Computed values

a 2-atom Bi cluster on bare cubic TaN(100), distorted, lowest flat-lying form / DFT (PBEsol) (remark: a soft, vacancy-free slab, unlike the real crystal) / shortest Bi-Bi distance in the cluster: 3.01 Å / closest contact with a surface Ta atom: 3.01 Å / Bader charge transfer from the cluster to the support (positive when the cluster loses electrons): -0.53 e / net spin magnetization of the cluster by Hirshfeld partitioning: 0.0 μ_B / cluster adhesion energy referenced to the unrelaxed gas-phase cluster in its supported shape (positive means bound): 3.95 eV
a 2-atom Bi cluster on Ru(0001), with a quarter layer of O in hcp hollows (2×2), lowest flat-lying form / r²SCAN+rVV10 (remark: the slab's magnetism may be an artefact) / shortest Bi-Bi distance in the cluster: 3.21 Å / closest contact with a surface Ru atom: 2.69 Å / Bader charge transfer from the cluster to the support (positive when the cluster loses electrons): 0.71 e / net spin magnetization of the cluster by Hirshfeld partitioning: 0.0 μ_B / cluster adhesion energy referenced to the unrelaxed gas-phase cluster in its supported shape (positive means bound): 5.68 eV
a 6-atom Bi cluster on graphene, lowest heaped or upright form / r²SCAN+rVV10 / shortest Bi-Bi distance in the cluster: 3.01 Å / closest contact with a surface C atom: 3.69 Å / Bader charge transfer from the cluster to the support (positive when the cluster loses electrons): 0.07 e / net spin magnetization of the cluster by Hirshfeld partitioning: 0.0 μ_B / cluster adhesion energy referenced to the unrelaxed gas-phase cluster in its supported shape (positive means bound): 0.75 eV
a 3-atom Bi cluster on monolayer h-BN, lowest heaped or upright form / r²SCAN+rVV10 / shortest Bi-Bi distance in the cluster: 2.86 Å / closest contact with a surface N atom: 3.68 Å / Bader charge transfer from the cluster to the support (positive when the cluster loses electrons): 0.04 e / net spin magnetization of the cluster by Hirshfeld partitioning: 1.0 μ_B / cluster adhesion energy referenced to the unrelaxed gas-phase cluster in its supported shape (positive means bound): 0.38 eV
a 5-atom Bi cluster on bare α-Al2O3(0001), lowest heaped or upright form / r²SCAN+rVV10 / shortest Bi-Bi distance in the cluster: 2.97 Å / closest contact with a surface O atom: 2.30 Å / Bader charge transfer from the cluster to the support (positive when the cluster loses electrons): 0.14 e / net spin magnetization of the cluster by Hirshfeld partitioning: 1.0 μ_B / cluster adhesion energy referenced to the unrelaxed gas-phase cluster in its supported shape (positive means bound): 2.46 eV
bismuth cluster (n = 4) on a monolayer WSe2 support, most stable isomer not lying flat on the surface / r²SCAN+rVV10 / shortest Bi-Bi distance in the cluster: 2.98 Å / closest contact with a surface Se atom: 3.85 Å / Bader charge transfer from the cluster to the support (positive when the cluster loses electrons): 0.13 e / net spin magnetization of the cluster by Hirshfeld partitioning: 0.0 μ_B / cluster adhesion energy referenced to the unrelaxed gas-phase cluster in its supported shape (positive means bound): 0.69 eV
bismuth cluster (n = 3) on a monolayer MoS2 support, most stable horizontal arrangement / r²SCAN+rVV10 / shortest Bi-Bi distance in the cluster: 2.87 Å / closest contact with a surface S atom: 3.27 Å / Bader charge transfer from the cluster to the support (positive when the cluster loses electrons): 0.30 e / net spin magnetization of the cluster by Hirshfeld partitioning: 0.7 μ_B / cluster adhesion energy referenced to the unrelaxed gas-phase cluster in its supported shape (positive means bound): 0.68 eV
Bi5 cluster adsorbed on the clean (-111) surface of monoclinic HfO2, most stable isomer not lying flat on the surface / r²SCAN+rVV10 / shortest Bi-Bi distance in the cluster: 2.97 Å / closest contact with a surface O atom: 2.81 Å / Bader charge transfer from the cluster to the support (positive when the cluster loses electrons): 0.26 e / net spin magnetization of the cluster by Hirshfeld partitioning: 0.7 μ_B / cluster adhesion energy referenced to the unrelaxed gas-phase cluster in its supported shape (positive means bound): 1.95 eV
Bi3 cluster on Ti(0001), most stable horizontal arrangement / DFT (PBEsol) (remark: the program warned about an electronic state; the slab's magnetism may be an artefact) / shortest Bi-Bi distance in the cluster: 3.47 Å / closest contact with a surface Ti atom: 2.74 Å / net spin magnetization of the cluster by Hirshfeld partitioning: 0.0 μ_B / cluster adhesion energy referenced to the unrelaxed gas-phase cluster in its supported shape (positive means bound): 10.05 eV